First-principles data

Formula & Symmetry & Case & Functional & Remark & Result & expt. \\
\hline
barium lanthanum copper oxide Ba₁₅LaCu₈O₂₄ & C2 & - & r2SCAN+U & - & calculated band gap 0.87 eV & - \\
hafnium iron antimonide Hf₅FeSb₂ & I4/mcm & - & r²SCAN & - & largest atomic moment 2.52 μB; magnetisation 0.18 T; size of the spin polarisation at Fermi level 15 %; lead of parallel spins over the best other order 9 meV per magnetic atom & - \\
Sc-Hf-Sn compound ScHfSn & P4/nmm & (001) facet & r²SCAN & - & work function 3.55 eV & - \\
Cu-Zr-Sn compound Cu₂ZrSn & P6₃/mmc & (112̄0) facet, slab: large & RPBE & - & adsorption energy of H2O by RPBE -0.82 eV; adsorption energy of NH3 by RPBE -1.06 eV; adsorption energy of H2O less that of NH3 by RPBE 0.235 eV & - \\
Sc-Co-Ga compound ScCo₂Ga₃ & P6/mmm & - & GGA-PBEsol & - & calculated band gap 0.00 eV & - \\
Fe4Co & I4/mmm & (103) surface & r²SCAN & - & work function 4.36 eV & - \\
Sc-Zr compound Sc₂Zr & C2/m & - & r²SCAN & - & density 4.13 g/cm³; energy above competing phases 5 meV/atom; cohesive energy 4.58 eV/atom; states at Fermi level 0.81 per eV per atom & - \\
U-Rh-Ga compound URhGa₅ & P4/mmm & - & r²SCAN & - & energy of formation -0.55 eV/atom & - \\
As2 In1 O8 Y1 & I4̄m2 & - & r²SCAN & - & density 5.28 g/cm³; energy above competing phases 27 meV/atom; cohesive energy 5.00 eV/atom & - \\
CuMoO₄-III & P1̄ & - & r²SCAN & - & density 5.56 g/cm³; energy above competing phases -7 meV/atom; cohesive energy 5.13 eV/atom & - \\
lead terbium telluride PbTb₅Te₄ & I4/m & - & RPBE & - & adsorption energy of H by RPBE 0.27 eV; adsorption energy of Cl by RPBE -1.85 eV; adsorption energy of H less that of Cl by RPBE 2.12 eV & - \\
trirutile Cr₂WO₆ & - & - & HSE06, on the structure from r2SCAN, of the electrons alone, at long wavelengths & - & birefringence 0.135; refractive index 2.378 & - \\
Sc-Pt-Al compound Sc₃Pt₄Al₇ & C2/m & (112) facet & r²SCAN & - & work function 4.33 eV & - \\
strontium lanthanum nickel boride SrLaNi₈B₂ & P6/mmm & - & GGA-PBEsol & - & bulk modulus 155 GPa & - \\
Y-Sc-Al compound YScAl & Cmcm & (061) facet & r²SCAN & - & work function 3.34 eV & - \\
Zr-Al compound Zr₅Al₃ & I4/mcm & (210) facet & r²SCAN & - & surface energy 1.88 J/m2 & - \\
N5 O2 Zr5(203̄) surface & C2/m & - & r²SCAN & - & work function 4.03 eV & - \\
sodium strontium niobium oxide NaSr₂Nb₂O₇ & I4/mmm & (001) facet & r²SCAN & - & work function 1.02 eV & - \\
FeB2 & Pnma & (100) surface, no spin & r²SCAN & - & surface energy 2.85 J/m2 & - \\
strontium samarium rhodium oxide Sr₃SmRhO₆ & R3̄c & - & r²SCAN & - & energy of formation -2.77 eV/atom & - \\
BaSrO2 & R-3m & - & r2SCANh & - & volume 19.1 Å³/atom & - \\
MnIr3 & I4/mmm & - & r²SCAN & - & largest atomic moment 3.52 μB; magnetisation 0.00 T; size of the spin polarisation at Fermi level 0.00 %; lead of parallel spins over the best other order -168 meV per magnetic atom & - \\
rubidium zinc tin selenide Rb₂ZnSnSe₄ & Fddd & - & HSE & - & calculated least direct gap 2.70 eV; calculated band gap with spin-orbit coupling 2.63 eV & - \\
Ce-Cu-In compound CeCu₂In & Fm3̄m & - & r²SCAN & the magnetic order is undecided & net moment 0.22 μB/atom & - \\
K-Pt compound KPt₅ & P6/mmm & (303̄1) facet & r²SCAN & - & work function 4.48 eV & - \\
zinc indium selenide Zn₃In₂Se₆ & R3 & - & HSE & - & calculated least direct gap 1.88 eV & - \\
MAX-phase Ti₂GaN(101̄0) surface & - & - & r2SCAN+rVV10 & - & surface energy 2.02 J/m2 & - \\
Cs2V5O13 & I4mm & - & r2SCAN+U & - & density 3.38 g/cm³; energy above competing phases -2 meV/atom & density 3.39 g/cm³ (tetragonal) \\
lanthanum iridium oxide La₂IrO₆ & P2₁2₁2₁ & - & r²SCAN & - & largest atomic moment 1.10 μB; magnetisation 0.00 T; lead of parallel spins over the best other order -17 meV per magnetic atom & - \\
Bi2Sb2Te3 & R-3m & - & r2SCAN+rVV10 & - & density 7.42 g/cm³; energy above competing phases 95 meV/atom; cohesive energy 2.70 eV/atom; states at Fermi level 0.04 per eV per atom & - \\
tungsten iodide W₃I₇ & C2/c & - & r²SCAN & - & energy of formation -0.25 eV/atom & - \\
Ba2CuIrO6 & I4/m & - & r²SCAN & - & shear modulus 54 GPa; Young's modulus 141 GPa & - \\